Simulation summary

According to r2SCAN meta-GGA, Hf on V's site in V2N [P-31m] has a Hf Bader charge of 1.33 e, a local magnetic moment on Hf of 0 μB, an Ω_rel of 7.3 Å^3 and a minimum Hf-N distance of 2.10 Å.